DFT results

DFT (PBEsol) predicts that Ag1 S1 Sc1 Se1 (R3m) has a hole mass (harmonic mean over directions) of 0.264 m_e.

B1WC gives C2H6N10O2 (P-1) (-1% biaxial strain in the (001) plane) a calculated smallest direct gap of 4.718 eV.

DFT (PBEsol) predicts that Cr1 I6 Mg1 Rb1 (P312) has a calculated band gap of 1.35 eV.

r2SCAN meta-GGA gives Hf2 N4 Ti1 Zr1 (C2/m) (-3% biaxial strain parallel to (100)) a calculated band gap of 0.00 eV.

r2SCAN-L gives TaCo3Al2 (P4/mmm) a density of states within about 0.2 eV of the Fermi level of 0.493 states/eV per atom.

DFT (PBEsol) predicts that MnFe2Pt2Ni5 (P4mm) (-1.2% uniaxial strain along [001]) has a volume of 11.8 Å³ per atom.

SevenNet-l3i5 (machine-learned potential) predicts that Au1 W3 (Pm$\bar{3}$n) (-1.6% strain applied along the [111] axis) has an energy relative to the unstrained cell of 1.264 meV/atom and a uniaxial stress, positive in tension of -1.535 GPa.

rVV10 gives C$_{6}$H$_{4}$BrNO$_{3}$ (P2$_{1}$/c) a hole mass (harmonic mean over directions) of 1.373 m_e.

LAK gives Co1 Hf3 Ni2 Si3 (P3m1) (remark: doubtful: it includes the strain energy of another functional's geometry) a formation energy of -0.30 eV per atom.

DFT (PBEsol) predicts that Mn1 Te1 (P6$_{3}$/mmc) (remark: not the ground state) has a magnetic moment of 1.85 μB per atom.

r2SCAN meta-GGA gives Cd1 Cl6 In2 Mg1 (R3) a volume of 25.9 Å³ per atom.

r2SCAN meta-GGA predicts that Fe1 In1 Sc3 (Pm$\bar{3}$m) (at the lattice parameters of La$_{3}$FeIn) has a density of states within about 0.2 eV of the Fermi level of 0.719 states/eV per atom and a largest spin moment on one atom of 1.964 μB.

Stillinger-Weber (force field) gives Cd2 S3 Se1 Zn2 (R3m) a lowest optical phonon at the zone centre (negative if imaginary) of 63.05 cm⁻¹.

vdW-DF-C09 gives O6 Sc1 Sn2 Ta1 (Fm$\bar{3}$m) a calculated band gap of 1.83 eV.

rVV10 gives Co1 Fe1 Pd6 (P4/mmm) (-2.25% biaxial strain parallel to (001), zero out-of-plane strain) an energy relative to the unstrained cell of 17.88 meV/atom and a mean in-plane stress, positive in tension of -9.059 GPa.

r2SCAN meta-GGA predicts that In7 Pd2 Y3 (R$\bar{3}$m) has a density of states within about 0.4 eV of the Fermi level of 0.468 states/eV per atom.